Computed values

crystal, space group, system, theory, electron work function [eV]
WGeSi (110) surface, "I4mm, no. 107", 6.9 Å film, rev-vdW-DF2, 4.57